According to r2SCAN and r2SCAN+rVV10, RhTe$_{6}$I$_{3}$ (space group R-3c) has an ω$_{LO}$,max of 202 1/cm.
According to r2SCAN meta-GGA, ilmenite-type TaLiO$_{3}$ has an ω$_{LO}$,max of 803 1/cm.
At the r2SCAN+U and HSE06 level, V$_{2}$SrF$_{6}$ (space group P-31m) shows an ω$_{LO}$,max of 517 1/cm.
At the r2SCAN+U and HSE06 level, Mo$_{3}$AlSr$_{6}$O$_{14}$ (space group C2) shows an ω$_{LO}$,max of 780 1/cm.
At the r2SCAN and r2SCAN+rVV10 level, NdTeCl (space group P4/nmm) shows an ω$_{LO}$,max of 249 1/cm.
According to r2SCAN+U and HSE06, CaTiW(PO4)3 (space group Cc) has an ω$_{LO}$,max of 1261 1/cm.
At the r2SCAN+rVV10 and HSE06 level, MnRb$_{2}$Se$_{2}$ (space group Ibam) shows an ω$_{LO}$,max of 237 1/cm.
At the r2SCAN meta-GGA level, α-ZnP$_{2}$ shows an ω$_{LO}$,max of 481 1/cm.
According to r2SCAN meta-GGA, SnCa$_{2}$O$_{4}$ (space group Pbam) has an ω$_{LO}$,max of 654 1/cm.
At the r2SCAN meta-GGA level, PtAg$_{3}$F$_{7}$ (space group Cm) shows an ω$_{LO}$,max of 588 1/cm.
According to r2SCAN meta-GGA, SnZn$_{2}$S$_{4}$ (space group I-42m) has an ω$_{LO}$,max of 375 1/cm.
At the r2SCAN meta-GGA level, RhAgF$_{4}$ (space group P2$_{1}$/c) shows an ω$_{LO}$,max of 591 1/cm.
At the r2SCAN meta-GGA level, Al$_{5}$C$_{3}$N (space group P6$_{3}$mc) shows an ω$_{LO}$,max of 898 1/cm.
According to r2SCAN and PBEsol+U, VLa$_{4}$OSe$_{6}$ (space group P6$_{3}$mc) has an ω$_{LO}$,max of 367 1/cm.
At the r2SCAN meta-GGA level, Sr2La2O5 (space group Cmce) shows an ω$_{LO}$,max of 553 1/cm.
According to r2SCAN+U and HSE06, MgMnGeO4 (space group Pnma) has an ω$_{LO}$,max of 845 1/cm.
According to r2SCAN+U+rVV10 and HSE06, MnCsCl$_{3}$ (space group R-3m) has an ω$_{LO}$,max of 300 1/cm.
According to r2SCAN meta-GGA, Ru$_{4}$ThP$_{12}$ (space group Im-3) has an ω$_{LO}$,max of 406 1/cm.
At the r2SCAN meta-GGA level, HgSrAs$_{2}$O$_{7}$ (space group P-1) shows an ω$_{LO}$,max of 939 1/cm.
According to r2SCAN meta-GGA, KZr2(AsO4)3 (space group R-3c) has an ω$_{LO}$,max of 1020 1/cm.
At the r2SCAN+U and HSE06 level, MoVSr$_{4}$O$_{8}$ (space group C2/m) shows an ω$_{LO}$,max of 746 1/cm.
According to r2SCAN meta-GGA, HfZr2Ni4Bi4 (space group I-42m) has an ω$_{LO}$,max of 236 1/cm.
According to r2SCAN and r2SCAN+rVV10, NbSeBr$_{3}$ (space group P2/c) has an ω$_{LO}$,max of 336 1/cm.
According to r2SCAN meta-GGA, BaSbF$_{7}$ (space group P-1) has an ω$_{LO}$,max of 691 1/cm.